## uncovered Ru(0001) surface, reaction MoO2Cl2 → MoOCl2* + O* (dissociative adsorption), 1.01 nm² cell
RPBE//r²SCAN+rVV10 results
remark: r2SCAN+rVV10 missed its lab check on barriers; a higher saddle may lie on the way; other bonds change too; the saddle covers only a later part of the step; the saddle may be that of another motion
reverse activation energy: 0.55 eV

## a regular Ga-O bond near the interface of amorphous Al2O3 on amorphous In3GaZn2O8, 0.4 Å into the amorphous Al2O3 from interface 1, total charge 0, reaction: Ga-O + NH3 → Ga-NH2 + H-O
HSE06 results
remark: one path at one site in one model; a doubtful saddle; no saddle lies above both ends; the products have a lower arrangement; not checked against measurements
reverse activation energy: 0.00 eV